Computed values

Compound	Symmetry	Case	Method	Remark	Result
CoSeBr	Pmmn, orthorhombic	isolated sheet, layer count 1	HISS	-	computed band-gap energy 0.00 eV
GeSi₄C₄Sn	Cm, monoclinic	point defect Ga_Ge, 1-in-5 replacement	DFT-LDA	doubtful: it includes the strain energy of another functional's geometry	substitutional energy -0.20 eV
VSn2	P6422	(0001) surface, 7.3 Å film	DFT (PBEsol)	-	net magnetization 0.67 μB per atom
MgB₄	Pnma, orthorhombic	point defect Be_B (5-fold site), 1-in-32 replacement	DFT (PBEsol)	-	unit-cell edge length a 5.472 angstrom; unit-cell edge length b 4.419 angstrom; unit cell dimension c 7.399 angstrom; mean distance between the dopant and its 5 nearest neighbours 1.840 angstrom; ΔV/V (per-atom volumes) 1.279 %
Zn₂Au₂Ba₃As₄	C2/m, monoclinic	-	DFT (PBEsol)	-	atomic volume 25.4 Å³/atom
Al₆Cu₂CoRh	P3m1, trigonal	point defect Hg_Al (next to 6 Al, 1 Co, 1 Cu and 3 Rh), 1-in-18 replacement	HSE06 hybrid DFT	-	substitutional energy 1.94 eV
VCaO₃	-	(100)-oriented slab, thickness ≈ 8 Å	DFT (PBEsol)	-	unit-cell edge length a 5.266 angstrom; unit-cell edge length b 7.466 angstrom; mean NN distance 1.924 angstrom; vertical height h between the lowest and highest atoms 7.296 angstrom
BiCu₃Se₄	Pmn2₁, orthorhombic	-	r2SCAN meta-GGA	-	E_form -0.22 eV atom⁻¹